First-principles data

Formula & Case & Functional & Remark & Result \\
\hline
InGaZnO4 (amorphous, quench rate = 270 K/ps) & O atom (neighbours Ga at 1.88 Å (which has 4 O), Ga at 1.89 Å (4 O), Ga at 2.01 Å (4 O); 2.16 Å from the defect) at an O vacancy holding one H (charge +1; as H on metal; the missing O was bonded to 2 In and 2 Ga; nearest metals Ga at 1.8 Å, In at 2.1 Å, Ga at 2.3 Å, In at 2.5 Å and In at 3.6 Å) & LAK ΔSCF on r2SCAN geometries & not checked against measurements; a learned potential made the glass; without the cell's charged background, about 0.2 eV higher per unit of positive charge & ΔBE(O 1s) relative to the O mean in the defect-free film 0.74 eV \\
a-InGaZnO (In:Ga:Zn = 5:1:6) & hydroxyl's O at interstitial H (charge +1) & LAK ΔSCF on r2SCAN geometries & a learned potential made the glass; without the cell's charged background, about 0.2 eV higher per unit of positive charge; some sites include a lasting rearrangement of the glass & mean shift in O 1s core-electron binding energy (ΔCEBE) across 16 sites, measured from the oxygen average in the defect-free film 1.74 eV; Eb(O 1s, lowest of 16 sites) − Eb(O 1s, defect-free film mean) 1.29 eV; O 1s BE shift vs. the defect-free film's O mean (highest of 16 sites) 2.22 eV; chemical shift of the O 1s binding energy with respect to its average in the defect-free film, averaged over the 8 O atoms bound to 2 In and 1 Zn 1.73 eV; chemical shift of the O 1s binding energy with respect to its average in the defect-free film, averaged over the 5 O atoms bound to 1 In and 2 Zn 1.56 eV \\
glassy Ga2O3 & O atom (neighbours Ga at 1.82 Å (which has 4 O), Ga at 1.87 Å (5 O), Ga at 1.94 Å (5 O); 3.14 Å from the defect) at an O vacancy (charge +2; the missing O was bonded to 3 Ga; nearest metals Ga at 1.8 Å, Ga at 2.2 Å, Ga at 2.4 Å, Ga at 2.4 Å and Ga at 3.2 Å) & HSE06 ΔSCF on r2SCAN geometries & not checked against measurements; a learned potential made the glass; includes a lasting rearrangement of the glass; without the cell's charged background, about 0.2 eV higher per unit of positive charge & ΔBE(O 1s) relative to the O mean in the defect-free film 0.34 eV \\
Al2O3/Al0.25Ga0.75N(0001) stack & O atom (bonded to 3 Al at 1.75 to 1.83 Å; 2.4 Å from the defect's centre; 1.3 Å into the amorphous Al2O3 from the interface at the N face (000-1) of Al0.25Ga0.75N) at an O vacancy (charge 0; 2.9 Å into the amorphous Al2O3 from the interface at the N face (000-1) of Al0.25Ga0.75N) in a stack & PBEsol ΔSCF on HSE06 geometries & atoms' shifts narrowly missed their lab check; one small model of the interface; the glass has partly ordered & O 1s core-level shift relative to the same atom in the defect-free structure -0.11 eV; initial-state O 1s binding energy shift relative to the same atom in the defect-free structure 0.11 eV; O 1s chemical shift due to final-state effects, relative to the same atom in the defect-free system -0.22 eV \\